Within r2SCAN meta-GGA, zirconium impurity at the CSL Σ5 (310)[001] symmetric tilt boundary in fcc rhodium (solute on the Rh site 2.9 Å away from the interface plane, boundary area of 0.91 nm² per solute atom) (remark: this method missed its lab check) is found to have an E_seg vs. substitutional solute in bulk Rh (E_seg < 0: segregation favored) of -0.02 eV.

Within PBE0-D3(BJ)/SMD//B3LYP-D4, Ge–Si oxidation by HO2⁻(aq) in SiGe modeled as the GeH2(SiH3)-SiH3 cluster (4 extra explicit H2O, [etchant] = 1 M, multistep oxidation, not the lowest path found) (remark: this method missed its lab check; ωB97M-V's barriers for Ge and SiGe are far above those from measured etch rates) is found to have a largest free energy barrier at 25 °C measured from the reactants or any preceding minimum of 45.3 kJ/mol.

the gas-phase ligand exchange RuF5 + AlI3 → RuF4I + AlFI2 was studied in ωB97M-V//ωB97X-D3(BJ) (remark: not checked against measurements), where its heat of reaction ΔH at 298 K equals -148.7 kJ/mol, its reaction Gibbs energy ΔrG at 100 °C and 1 bar equals -153.3 kJ/mol, its reaction Gibbs energy ΔrG at 200 °C and 1 bar equals -154.8 kJ/mol, its reaction Gibbs energy ΔrG at 300 °C and 1 bar equals -156.4 kJ/mol and its reaction Gibbs energy ΔrG at 400 °C and 1 bar equals -158.1 kJ/mol.

Within ωB97M-V/C-PCM//B3LYP-D4, aqueous Si–Si hydrolysis of the silicon model cluster Si(OH)3–Si(SiH3)3 (associative pathway in pure water, 3 extra explicit H2O) (remark: this method missed its lab check) is found to have a largest free energy barrier at 25 °C measured from the reactants or any preceding minimum of 72.1 kJ/mol and a base-10 logarithm of the per-bond Eyring rate (s⁻¹) in neat water at 25 °C of 0.2.